With r²SCAN+rVV10, we obtain for the reaction Hf(OH)2* + 2 F* → Hf vacancy + HfF2(OH)2(g) at a top Hf atom (originally bonded to 6 F; already out on the surface, 6.3 Å from its lattice site) on fluorinated monoclinic HfO2(-111), with 18.3 F per nm² (in a rebuilt form of the surface, 1.31 nm² cell) (remark: not checked against measurements; the surface has many rebuilt forms, and lower ones may exist; the surface is metastable, as it has a lower form) an etch product desorption energy of 3.18 eV.